Computed values

stannite-type CdCu$_2$GeTe$_4$, Hg incorporated on the Cu sublattice, 1 out of 8 | AM05 (remark: doubtful: it includes the strain energy of another functional's geometry) | substitution energy 0.28 eV
Al$_2$B$_4$N$_5$As in Cm, neutral Al vacancy (site 2 of 2), vs. pure elements, 24 atoms/cell | r²SCAN | formation energy 5.11 eV
Ga$_6$AuY in P4/mmm | r²SCAN | lattice constant a 4.474 Å | lattice constant c 7.641 Å
Pt$_5$S$_4$Se$_6$ in P3m1, neutral antisite Se on the Pt sublattice (site 2 of 5), supercell size: 60 atoms | HSE06+D3(BJ) | theoretical widest gap near the Fermi level 0.337 eV | theoretical gap between filled and empty levels 0.337 eV
Ni$_2$Si$_3$ in P6$_3$/mmc, neutral Ni vacancy, supercell size: 40 atoms | rMS-RPBEl | density of states within about 0.4 eV of the Fermi level 0.278 states/eV per atom
Hg$_4$MgSeTe$_4$ (100) surface in Imm2, 6.8 Å slab | HSE | ionization energy 5.31 eV
Au$_3$InSbBi in P2$_1$/m | rev-vdW-DF2 | density of states within about 0.4 eV of the Fermi level 0.422 states/eV per atom
AgRbF$_2$ (10$\bar{1}$0) surface in R$\bar{3}$m, 3.5 Å slab | GGA-PBEsol | ionization energy 4.86 eV
dicalcium cuprate in Immm, Pt incorporated on the Cu sublattice, 11.1% Pt doping | HSE | density of states within about 0.4 eV of the Fermi level 0.067 states/eV per atom
MnHf$_2$Ba$_3$O$_9$ in P$\bar{3}$m1 | r2SCAN+rVV10 | largest spin moment on one atom 2.649 μB
YbNi, slab cut parallel to the (010) plane, about 10 Å thick, with copper in place of the outermost nickel | HISS (remark: doubtful: this k-mesh is coarse for a metal) | work function 3.06 eV
BaIrIn4 in Pmma | HSE | theoretical band gap 0.00 eV